Compound; Space group; Case; Theory; Remark; Result
NiSi; Pnma; Cu on Si's site; GGA-PBEsol; not checked against measurements; "ΔE_f relative to the most stable Cu site (Ni-rich limit set by E_f = 0 for a native defect) 0.00 eV; ΔE_f relative to the most stable Cu site (Si-rich limit set by E_f = 0 for a native defect) 2.58 eV; ΔE_f relative to the most stable Cu site (midpoint chemical potentials) 0.51 eV"
Rh1 Si1; #62; Cu dopant on a Rh site (Cu_Rh); r²SCAN; not checked against measurements; "ΔE_f relative to the most stable Cu site (Rh-rich limit set by E_f = 0 for a native defect) 2.52 eV; ΔE_f relative to the most stable Cu site (Si-rich limit set by E_f = 0 for a native defect) 0.00 eV; ΔE_f relative to the most stable Cu site (midpoint chemical potentials) 0.00 eV"
Al3 Nb1; #139; Cu dopant on an Al site (Cu_Al), Al 4d site, D0_22 structure; GGA-PBEsol; not checked against measurements; "ΔE_f relative to the most stable Cu site (Al-rich limit set by E_f = 0 for a native defect) 1.12 eV; ΔE_f relative to the most stable Cu site (Nb-rich limit set by E_f = 0 for a native defect) 0.00 eV; ΔE_f relative to the most stable Cu site (midpoint chemical potentials) 0.00 eV"
Ni1 Si2; #225; Cu dopant on a Ni site (Cu_Ni); GGA-PBEsol; "not checked against measurements; the real crystal may never be dilute in its defects"; "ΔE_f relative to the most stable Cu site (Ni-rich limit set by E_f = 0 for a native defect) 1.49 eV; ΔE_f relative to the most stable Cu site (Si-rich limit set by E_f = 0 for a native defect) 0.00 eV; ΔE_f relative to the most stable Cu site (midpoint chemical potentials) 0.43 eV"